NbAs₂ (C2/m) was studied in r2SCAN, where its formation energy equals -0.61 eV/atom. Within r²SCAN+rVV10, NaSc3O5 (C2/m) is found to have a formation energy of -3.46 eV/atom.